Calculated properties

## CuS3Ta [Pnma]
r²SCAN+rVV10 results
remark: the crystal is unstable
energy released on O2 uptake: 5.81 eV per molecule

## Hg2S4Sn [I-4]
r²SCAN+rVV10 results
remark: the crystal is unstable
energy released on O2 uptake: 4.66 eV per molecule

## Tl2SnS3 [P21/m]
r²SCAN+rVV10 results
energy released on O2 uptake: 4.21 eV per molecule
gravimetric O2 uptake in the first step: 15.4 %

## Cs2PdSe4 [I-42d]
r²SCAN+rVV10 results
remark: the crystal is unstable
energy released on O2 uptake: 5.11 eV per molecule

## Au7Na11Pt2 [Cm], species: O2
r2SCAN meta-GGA results
energy released on O2 uptake: 7.54 eV per molecule
gravimetric O2 uptake in the first step: 1.2 %

## AgBiP2Se6 [P-31c]
r²SCAN+rVV10 results
energy released on O2 uptake: 5.80 eV per molecule
gravimetric O2 uptake in the first step: 11.3 %

## CdCsLaTe3 [Cmcm]
r2SCAN meta-GGA results
energy released on O2 uptake: 6.85 eV per molecule
gravimetric O2 uptake in the first step: 1.4 %

## AsBaK [P63/mmc]
r²SCAN+rVV10 results
energy released on O2 uptake: 8.29 eV per molecule
gravimetric O2 uptake in the first step: 1.6 %